DFT results

formula; space group; case; functional; remark; result
Mn2Fe4Co(11-20) surface; No. 160; 6.1 Å thick; PBEsol; doubtful; "DOS near EF (about ±0.2 eV) 1.253 states/eV per atom; spin polarization near EF -19.48 %; highest spin magnetic moment among all atomic sites 3.019 μB"
LaPdZnGa2(100) surface; No. 119; 4.3 Å thick; PBEsol; -; DOS near EF (about ±0.2 eV) 0.762 states/eV per atom
Nb2W8Mo(100) surface; No. 12; 15.6 Å thick; r²SCAN; -; specific surface energy 3.51 J/m²
UPd2S4; No. 15; -; BEEF-vdW; -; highest spin magnetic moment among all atomic sites 2.097 μB
Hf3Si2; No. 127; -; MVS; -; DOS near EF (about ±0.4 eV) 0.531 states/eV per atom
ordered Mg0.5Cd0.5Se; No. 8; -; MACE-MPA-0 (machine-learned potential); -; "GH 15.43 GPa; polycrystalline Young's modulus (Hill) 41.28 GPa; isotropic Poisson ratio (VRH) 0.338; vL (polycrystal) 3.840 km/s; polycrystalline shear wave velocity 1.900 km/s; Debye temperature (elastic) 207.6 K"
LaPdAuIn; No. 160; -; PET-MAD-S 1.6 (machine-learned potential); -; average volume per atom 23.0 Å^3/atom
ZrPtSe2Te2; No. 156; As incorporated on the Se sublattice (As_Se) (next to 3 Zr), on 1 of 8 sublattice sites; r2SCAN+rVV10; doubtful: it includes the strain energy of another functional's geometry; substitution energy E_sub 1.37 eV
La2IrRh3Ga4; No. 21; -; r²SCAN; -; DOS near EF (about ±0.4 eV) 0.476 states/eV per atom
Ir5CoAl4; -; slab cut parallel to the (110) plane, slab thickness of about 8 Å; HISS; -; net magnetic moment μ 0.34 μB per atom
Ca2Rh4Sn3Sb; No. 115; neutral Rh vacancy (V_Rh) (site 3 of 3), relative to the pure elements, supercell of 30 atoms; PBEsol; -; defect formation energy 0.90 eV
La2Ir4AsP3; No. 115; Ga incorporated on the As sublattice (Ga_As), on 1 of 4 sublattice sites; r²SCAN; -; substitution energy E_sub 0.14 eV
La5CS4; No. 87; -; PBEsol; without LO-TO splitting; highest-frequency Γ mode without LO–TO splitting 303 cm⁻¹
Y2ZnAl; No. 123; -; PBEsol; -; "elastic constant C13 54.85 GPa; elastic constant C33 98.00 GPa; elastic constant C44 63.20 GPa; isotropic Poisson ratio (VRH) 0.248; vL (polycrystal) 4.937 km/s; polycrystalline shear wave velocity 2.859 km/s"
Ca2ZrPd9; No. 123; neutral Zr self-interstitial (Zr_i), relative to the pure elements, supercell of 24 atoms; PET-OMAD-S (machine-learned potential); doubtful: the cell, or its vacuum, may be too small for this result; defect formation energy 1.89 eV
PdGeS3; -; Au incorporated on the Pd sublattice (Au_Pd) in a sheet, on 1 of 4 sublattice sites; HSE03; doubtful; work function φ 5.12 eV
Ag3F8; No. 14; -; HSE06; -; DOS near EF (about ±0.4 eV) 0.223 states/eV per atom
RuRhCo; No. 156; -; PBEsol; -; "cell length a 2.624 Å; c-axis length 6.306 Å"
NbW2Al; No. 71; -; r²SCAN; -; "DOS near EF (about ±0.4 eV) 0.857 states/eV per atom; GH 52.67 GPa; polycrystalline Young's modulus (Hill) 146.4 GPa; isotropic Poisson ratio (VRH) 0.390; vL (polycrystal) 4.809 km/s; polycrystalline shear wave velocity 2.042 km/s"
Rh3Cu3S8; No. 166; neutral S vacancy (V_S) (next to 2 Cu and 2 Rh), 28-site supercell; optB88-vdW; -; DOS near EF (about ±0.4 eV) 0.558 states/eV per atom
wolframite-type GaNbO4; -; -; r2SCAN+D3(BJ)-ATM; -; electron effective mass m* 1.08 m0
ordered Hf0.5Zr0.5; No. 187; neutral Zr vacancy (V_Zr), Hf-rich chemical potentials, 36 atoms per supercell, biaxial ε∥ = +3% in (0001); PET-OMAD-S (machine-learned potential); -; defect formation energy 2.37 eV
Sr2CaGa2Ge2; Immm; -; r²SCAN; -; DOS near EF (about ±0.2 eV) 0.257 states/eV per atom
Ti2N2Se; No. 12; -; PBEsol; -; DOS near EF (about ±0.4 eV) 0.173 states/eV per atom
BaFeO6I; P312; neutral I interstitial, 27-atom cell, from the pure elements; r²SCAN; not the ground state; defect formation energy 3.20 eV
Ti2V2C3N; R-3m; (11-20) surface, 7.4 Å film; SevenNet-l3i5 (machine-learned potential); -; specific surface energy 3.07 J/m²
Rh5Pt; No. 189; neutral Rh on the Pt site (Rh_Pt), 36-site supercell; SCAN+rVV10; -; DOS near EF (about ±0.4 eV) 1.662 states/eV per atom
TaWS2Se2; No. 8; 2D sheet, 3 ML; rVV10; doubtful; work function φ 5.88 eV
AgAuO2; No. 11; -; rev-vdW-DF2; -; average volume per atom 14.5 Å^3/atom
PtIn5; I4/mcm; (110) surface, 7.0 Å film; PBEsol; -; DOS near EF (about ±0.2 eV) 0.506 states/eV per atom
TaWIr6; No. 187; -; PBEsol; -; DOS near EF (about ±0.4 eV) 0.443 states/eV per atom
Sc2AuAg3; No. 99; Mg incorporated on the Sc sublattice (Mg_Sc) (next to 9 Ag and 1 Au), on 1 of 8 sublattice sites; r²SCAN; -; "cell length a 3.526 Å; c-axis length 8.884 Å; mean dopant–neighbour distance over the 10 closest atoms 2.898 Å; relative change in mean atomic volume -0.398 %"